Simulation summary

At the r2SCAN+U level, Cu₂V₃O₆ [P-1] shows a net moment of 0.00 μB/atom.

At the DFT-r2SCAN level, Zr3Nb2Sn2Si [Ima2] shows a net moment of 0.00 μB/atom.